Computed values

With DFT-r2SCAN, we obtain for AuIn3P2Te2 [P-4m2] a B$_{0}$ of 58 GPa.
Experimentally, Kr (fcc, Fm-3m) has a bulk modulus of 3.5 GPa (0 K, adiabatic). Calculations on rhombohedral Kr [R$\bar{3}$m, No. 166] with r2SCAN+D3(BJ) yield a B$_{0}$ of 3 GPa.
Calculations on Sr2RuCuZn6 [C2/m] with DFT-PBEsol yield a B$_{0}$ of 65 GPa.
Calculations on rhombohedral AlRu$_{4}$Hf$_{3}$ [R$\bar{3}$m, No. 166] with DFT-HSE06 yield a B$_{0}$ of 217 GPa.